Computed values

Task: estimate the HSE06+D3(BJ) result for arsenic on the tellurium site (As_Te) in ordered Li₂Te₀.₂₅S₀.₇₅ (space group Pm-3m) (1 in 4).
Answer: calculated largest eigenvalue gap in the neighborhood of the Fermi level 2.766 eV, calculated energy gap between occupied and unoccupied states 0.000 eV, total magnetization of the cell 1 Bohr magnetons and maximum local spin moment 0.313 Bohr magnetons

Task: estimate the r2SCAN result for palladium on the copper site (Pd_Cu) in SnCuTi₂ (space group P4/mmm) (1 in 8).
Answer: cell length a 3.979 angstrom, c lattice constant 4.170 angstrom, average distance from the impurity site to the 12 nearest atoms 2.877 angstrom and lattice volume change on a per-atom basis 0.458 %

Q: What does SevenNet-l3i5 (machine-learned potential) give for Zn₃NiFeV (space group I4/mmm)?
A: The VRH shear modulus G is 40.70 GPa, the Hill Young's modulus E_H is 111.4 GPa, the maximum phonon frequency at Γ (simulation cell) is 281.0 1/cm, the formation energy referenced to the P4/mmm phases of VNi₂Zn₃ and VFe₂Zn₃ is 44.48 meV/atom, the ν_VRH is 0.369 and the longitudinal acoustic velocity (polycrystalline average) is 5.010 km/s.

Q: What does r2SCAN give for a neutral bismuth-site vacancy (V_Bi) in BiNiLa (space group F-43m) (24-atom cell)?
A: The average outward movement of the atoms coordinating the defect site is 0.228 angstrom and the max. displacement of host atoms is 0.228 angstrom.

Task: estimate the r2SCAN result for molybdenum on the titanium site (Mo_Ti) in C15 Cr₂Ti (1 in 8).
Answer: cell length a 6.814 angstrom, average distance from the impurity site to the 16 nearest atoms 2.856 angstrom and lattice volume change on a per-atom basis -0.391 %

Q: What does vdW-DF3-opt1 give for indium on the iridium site (In_Ir) in Ir₂Y₂O₇ (space group Fd-3m) (1 in 8)?
A: The N(E) within ~0.4 eV of E_F is 0.433 states/eV per atom.

Q: What does PET-OMat-S (machine-learned potential) give for the (110) surface of BaSrAgBi (space group F-43m) (8.6 Å film)?
A: The surface energy is 0.40 J/m².

Q: What does HSEsol give for the Ga₄HgAs₄S (11-20) surface (space group R3m) (6.0 Å film)?
A: The IP is 5.69 eV.